Calculated properties

Crystal, Case, Functional, Remark, Result
amorphous SiO2 with 4.1 OH per nm², "reaction [C2H3O2]* + AlMe2(OiPr) → Me* + [C2H3O2]AlMe(OiPr) (AlMe2(OiPr) = isopropoxodimethylaluminium) at a full inhibitor layer of acetic acid (bound by AcOH + OH* → C2H3O2* + H2O; 3.4 per nm²), 1.45 nm² cell", r2SCAN+rVV10, an unconfirmed saddle; one patch of a glass that a learned potential made; the slab has a lower form, "qB(reacting Si, TS) from Bader charge analysis 3.28 e; qB(reacting O, TS) from Bader charge analysis -1.42 e; qB(reacting Al, TS) from Bader charge analysis 2.48 e; qB(reacting C, TS) from Bader charge analysis -0.73 e"
amorphous Si3N4 with 4.3 NH2 and 4.3 NH per nm², "reaction Mo(CO)6 → MoC6O6(NH2)* (in which the surface's Si-N bond parts, with what it took from the surface in brackets) at a full inhibitor layer of 1,2,4-triazole (bound by triazole + NH2* → C2H2N3* + NH3; 3.4 per nm²), 1.16 nm² cell", r2SCAN+rVV10, one patch of a glass that a learned potential made; the slab has a lower form, "qB(reacting Si, TS) from Bader charge analysis 3.17 e; qB(reacting N, TS) from Bader charge analysis -1.67 e; qB(reacting C, TS) from Bader charge analysis 0.90 e; qB(reacting O, TS) from Bader charge analysis -1.29 e"